Simulation summary

Formula, Symmetry, Theory, Result
Na2FeAtO6, "P2_1/c, #14", r2SCAN+U, electron effective mass me* along the b direction 0.59 m₀; effective mass mn* for electrons 2° away from the a axis 0.65 m₀; effective electron mass at 2° to the ab-plane normal 0.89 m₀
Ag2TiF6, "P4_2/mnm, #136", r2SCAN, me* in the ab plane 9.9 m₀; conduction-band effective mass along c 4.1 m₀
Sr2CrF8, "C2/m, #12", r2SCAN+U, conduction-band effective mass along c 5.8 m₀
C5H9LuN2O8, C2221, r2SCAN+rVV10, conduction-band effective mass along c 2.7 m₀; electron effective mass along [100] 8.1 m₀; electron effective mass me* along the b direction 28 m₀